Simulation summary

With r2SCAN, we obtain for CoGaGe [F-43m] a germanium 4s occupation number per atom of 1.3, a centroid of the occupied Ge 4s PDOS (E_F = 0) of -8.98 eV, a germanium 4p occupation number per atom of 2.7 and a centroid of the occupied Ge 4p PDOS (E_F = 0) of -3.95 eV. Calculations on trigonal Hg₃TeS₂F₆ [No. 164] with r2SCAN+rVV10 yield a mercury 5d occupation number per atom of 9.9, an occupied Hg 5d band center relative to the valence band maximum of -6.68 eV, a tellurium 5s occupation number per atom of 1.8, an occupied Te 5s band center relative to the valence band maximum of -7.85 eV, a tellurium 5p occupation number per atom of 1.3 and an occupied Te 5p band center relative to the valence band maximum of -6.23 eV. Calculations on SrFeZnGa2 [P4/mmm] with r2SCAN yield an electric field gradient V_zz at Sr of 0.66 ×10²¹ V/m², a η_Q(Sr) of 0.00, a Sr quadrupolar coupling constant C_Q (absolute value) of 4.85 MHz, a highest-frequency Sr NQR line of 0.808 MHz, an electric field gradient V_zz at Fe of -1.68 ×10²¹ V/m² and a η_Q(Fe) of 0.00. With r2SCAN+rVV10 shifted to the HSE06 gap, we obtain for AsS2 [C2/m] a calculated absorption edge offset above E_g of 0.33 eV, an energy at which direct absorption first reaches 10 per micrometre of 2.30 eV and a maximum theoretical PV efficiency for a 0.5-micrometer-thick absorber (direct absorption only) of 18.3 %.